Calculated properties

We ran DFT-PBEsol on MgPb2SSe2 (Imm2, no. 44) and found that its transverse speed of sound in a polycrystal is 1.965 km/s and its elastic Debye temperature is 223.8 K.

When Ba2SrAlO (P4/mmm) is calculated with DFT-PBEsol, the transverse speed of sound in a polycrystal is 2.225 km/s and the elastic Debye temperature is 237.6 K.

When Ti4Au4Al3Tl (P-43m) is calculated with PET-OMat-S+D3(BJ) (machine-learned potential), the transverse speed of sound in a polycrystal is 2.395 km/s and the elastic Debye temperature is 299.2 K.

We ran PET-OMAD-S (machine-learned potential) on Ti8V4PdAu3 (Cm, no. 8) and found that its transverse speed of sound in a polycrystal is 2.959 km/s and its elastic Debye temperature is 397.4 K.

When Ti2Ta2CoRu3Al8 (Fmm2, no. 42) is calculated with PET-OMat-S (machine-learned potential), the transverse speed of sound in a polycrystal is 3.019 km/s and the elastic Debye temperature is 400.7 K.

When TaNb3Cr3 (P6mm, no. 183) is calculated with PET-OMat-S (machine-learned potential), the transverse speed of sound in a polycrystal is 2.874 km/s and the elastic Debye temperature is 384.1 K.

We ran PET-OMAD-S (machine-learned potential) on Hf4AlGaS (P-1, no. 2) and found that its transverse speed of sound in a polycrystal is 2.430 km/s and its elastic Debye temperature is 304.2 K.

We ran PET-OMat-S (machine-learned potential) on Co4Pd3Pt2Ni4 (Cm) and found that its transverse speed of sound in a polycrystal is 2.535 km/s and its elastic Debye temperature is 361.3 K.

When Al5AsTeSe3 (Imm2, no. 44) is calculated with DFT-r2SCAN, the transverse speed of sound in a polycrystal is 1.865 km/s and the elastic Debye temperature is 227.4 K.

When Pd2PtAu7Ag (Cm) is calculated with EAM (force field), the transverse speed of sound in a polycrystal is 1.376 km/s and the elastic Debye temperature is 182.9 K.

When CsRbOsO4 (I-4, no. 82) is calculated with DFT-PBEsol, the transverse speed of sound in a polycrystal is 0.882 km/s and the elastic Debye temperature is 99.95 K.

When BeZn3Se3S (R3m, no. 160) is calculated with PET-MAD-S 1.6 (machine-learned potential), the transverse speed of sound in a polycrystal is 2.763 km/s and the elastic Debye temperature is 334.8 K.

We ran MACE-MPA-0 (machine-learned potential) on Ru2Co4PtGeSi4 (I4mm, no. 107) and found that its transverse speed of sound in a polycrystal is 2.743 km/s and its elastic Debye temperature is 400.8 K.

When Sr4CdInSnSi (Cm, no. 8) is calculated with PET-OMAD-S (machine-learned potential), the transverse speed of sound in a polycrystal is 2.026 km/s and the elastic Debye temperature is 210.1 K.

When SrMg5Se5S (Cm, no. 8) is calculated with PET-OMAD-S (machine-learned potential), the transverse speed of sound in a polycrystal is 3.021 km/s and the elastic Debye temperature is 360.2 K.

We ran MACE-MPA-0 (machine-learned potential) on Pt6Ir4AlCo (Amm2) (remark: not the ground state) and found that its transverse speed of sound in a polycrystal is 2.370 km/s and its elastic Debye temperature is 322.9 K.